Calculated properties

According to r²SCAN, InRu4Sc5 [P4/mmm] has an electronic density of states at the Fermi level N(E_F) of 0.53 per eV per atom.
According to r²SCAN, Rb2PaTe3O12 [R-3m] has an electronic density of states at the Fermi level N(E_F) of 0.081 per eV per atom.
According to r²SCAN, RhPd4In5 [P4/mmm] has an electronic density of states at the Fermi level N(E_F) of 0.39 per eV per atom.
At the r²SCAN level, In3AgLa2 [Pmm2] shows an electronic density of states at the Fermi level N(E_F) of 0.57 per eV per atom.
According to r²SCAN, AlMo4V [C2/m] has an electronic density of states at the Fermi level N(E_F) of 0.68 per eV per atom.
According to r²SCAN, GaPdNi [Cm] has an electronic density of states at the Fermi level N(E_F) of 0.38 per eV per atom.
At the r²SCAN level, K2Hg7 [P-3m1] shows an electronic density of states at the Fermi level N(E_F) of 0.32 per eV per atom.
At the r²SCAN level, Nb3Ru4Sn [Pmma] shows an electronic density of states at the Fermi level N(E_F) of 0.84 per eV per atom.
According to r²SCAN, ZnScLa2O [P4/mmm] has an electronic density of states at the Fermi level N(E_F) of 0.82 per eV per atom.
At the r2SCAN+rVV10 level, Pd2BaSb [Pmmn] shows an electronic density of states at the Fermi level N(E_F) of 0.43 per eV per atom.
At the r²SCAN level, Ga3Ta2Ti4C3 [C2/c] shows an electronic density of states at the Fermi level N(E_F) of 0.35 per eV per atom.
According to r²SCAN, Fe5YB2 [Immm] has an electronic density of states at the Fermi level N(E_F) of 0.37 per eV per atom.
According to r²SCAN, CuPtNi2 [I4/mmm] has an electronic density of states at the Fermi level N(E_F) of 0.79 per eV per atom.
According to r²SCAN, Pd3Ge4 [R-3m] has an electronic density of states at the Fermi level N(E_F) of 0.36 per eV per atom.
According to r²SCAN, Cu3Ni2Hf3 [P-62m] has an electronic density of states at the Fermi level N(E_F) of 0.57 per eV per atom.
At the r²SCAN level, Y4InGa12 [Im-3m] shows an electronic density of states at the Fermi level N(E_F) of 0.44 per eV per atom.
At the r²SCAN level, Np3Se4 [I-43d] shows an electronic density of states at the Fermi level N(E_F) of 0.45 per eV per atom.
At the r²SCAN level, SnZn2Rh4Fe [P4/mmm] shows an electronic density of states at the Fermi level N(E_F) of 0.19 per eV per atom.
According to r²SCAN, Ni2AgS3 [P-3m1] has an electronic density of states at the Fermi level N(E_F) of 0.047 per eV per atom.
According to r²SCAN, HgPd2PtO6 [Cmmm] has an electronic density of states at the Fermi level N(E_F) of 0.15 per eV per atom.
At the r²SCAN level, Co5CuGa6 [P2/m] shows an electronic density of states at the Fermi level N(E_F) of 0.31 per eV per atom.
According to r²SCAN, Ga2Ru2BaB [P4/mmm] has an electronic density of states at the Fermi level N(E_F) of 0.46 per eV per atom.
According to r²SCAN, CuCaSr2Ba [P4/mmm] has an electronic density of states at the Fermi level N(E_F) of 0.83 per eV per atom.
At the r²SCAN level, Ru5V4Mg [P4/mmm] shows an electronic density of states at the Fermi level N(E_F) of 0.74 per eV per atom.
According to r²SCAN, SnAu4Sr [F-43m] has an electronic density of states at the Fermi level N(E_F) of 0.20 per eV per atom.
According to r²SCAN, Ni9La2Ca [R3m] has an electronic density of states at the Fermi level N(E_F) of 0.64 per eV per atom.
According to r²SCAN, BiSn3Rh4Sr2 [P-4m2] has an electronic density of states at the Fermi level N(E_F) of 0.56 per eV per atom.
According to r²SCAN, Fe2CuSe4 [Fd-3m] has an electronic density of states at the Fermi level N(E_F) of 0.69 per eV per atom.
According to r²SCAN, Co12Sc2As7 [P-6] has an electronic density of states at the Fermi level N(E_F) of 0.37 per eV per atom.
At the r2SCAN+U level, Ni2AlO4 [Imma] shows an electronic density of states at the Fermi level N(E_F) of 0.17 per eV per atom.
At the r²SCAN level, InAgYGd [F-43m] shows an electronic density of states at the Fermi level N(E_F) of 0.50 per eV per atom.
At the r²SCAN level, MnCu2Sb [P4/mmm] shows an electronic density of states at the Fermi level N(E_F) of 0.42 per eV per atom.